Simulation summary

Y3LuSi4 (Cm)
functional: mBEEF
average DOS within approximately ±0.4 eV of the Fermi level: 0.538 states/eV per atom

tetragonal Rb<sub>2</sub>NiCl<sub>5</sub> (rubidium nickel chloride) (I4mm)
functional: r²SCAN+rVV10
maximum site-projected spin moment: 0.845 μ_B

monoclinic AgZnGaTe<sub>3</sub> (silver zinc gallium telluride) (Cm), (0 1 0) surface, 10.8 Å thick
functional: DFT-PBEsol
surface energy σ: 0.28 J/m2

tetragonal ScZrRuIn intermetallic (P4mm)
functional: DFT (LDA)
remark: doubtful: it includes the strain energy of another functional's geometry
E<sub>f</sub>: -0.55 eV atom⁻¹